DFT results

amorphous HfO2 with a surface OH density of 6.7 nm⁻², N atom (bonded to 2 C and Si) of intact adsorbed SiH2(NMe2)2, 0.84 nm⁻² coverage
functional: r²SCAN ΔSCF on r²SCAN+rVV10 geometries
remark: its lab check passed, but had no case like this; one small patch, and a learned potential made the glass
N 1s core ionization energy (relative to the vacuum level of the surface with no adsorbate, calibrated using one experimental peak): 403.37 eV